First-principles data

## 180° (010) wall between ferroelectric domains of Pca21 orthorhombic ZrO2, tetragonal pattern unchanged across the wall, polar layers lined up, nonpolar axes a and b strained by +3% and 0%, respectively
r²SCAN+rVV10 results
remark: not checked against measurements
γDW: 268.7 mJ/m²
areal energy barrier for the whole domain wall to move by one step, oxygen not leaving its cation tetrahedron: 31.8 mJ/m²
critical field for rigid domain-wall motion at 0 K with oxygen remaining in its cation tetrahedron: 2.1 MV/cm
polarization step across the wall, oxygen staying in its cation tetrahedron: 93.2 μC/cm²
domain-wall expansion (wall-normal): 11 pm

## 180° (100) wall between ferroelectric domains of Pca21 orthorhombic HfO2, same tetragonal pattern in both domains, half-unit-cell polar-layer offset, 0% strain along a and -1.5% along b, both perpendicular to the polarization
LDA on r²SCAN+rVV10 geometries results
remark: not checked against measurements
γDW: 563.3 mJ/m²
areal energy barrier for the whole domain wall to move by one step, oxygen not leaving its cation tetrahedron: 12.0 mJ/m²

## the 180° domain wall on (010) in polar orthorhombic (Pca21) Hf0.5Zr0.5O2, with the tetragonal pattern kept and the polar layers in register, cations ordered in planes that alternate along c
LDA on r²SCAN+rVV10 geometries results
remark: not checked against measurements
γDW: 397.3 mJ/m²
domain-wall migration barrier for a one-step move of the whole wall, oxygen crossing the cation plane: 523.8 mJ/m²